Simulation summary

r²SCAN+rVV10 run on In4AsP3 in P-43m, iron interstitial, alloy with ordered site occupancies finished: distance from the Fe atom to its nearest neighbour, P (charge +2) = 2.42 Å, distance from the Fe atom to its nearest neighbour, P (charge +1) = 2.44 Å